- V_As near the Al₂O₃/GaAs(001) interface (Ga-terminated GaAs), at 1.7 Å into GaAs off interface 1, the cation-terminated GaAs (001) upper face bordering Al₂O₃, with bonds to 4 Ga: r2SCAN (remark: one site in one model; one charge is only metastable; the defect moves or rebonds away from this site; includes a wider rearrangement of the stack; not converged with the cell's size; the same calculation in HSE06 missed its lab check) +3/+2 trap level above the GaAs valence band edge -0.79 eV, -1/-2 trap level above the GaAs valence band edge 1.05 eV
- V_As near the HfO₂/GaAs(110) interface, depth 3.1 Å into GaAs from interface 1 (top GaAs(110)/HfO₂ interface), bonded to 4 Ga: HSE06 (remark: one site in one model; the defect moves or rebonds away from this site; not converged with the cell's size; this method missed its lab check) -1/-3 trap level above the GaAs valence band edge 1.12 eV, trap depth below the GaAs conduction band edge, -1/-3 transition 0.13 eV, -1/-3 trap level above the valence band edge of amorphous HfO₂ 4.57 eV, trap depth below the conduction band of amorphous HfO₂, -1/-3 transition 0.98 eV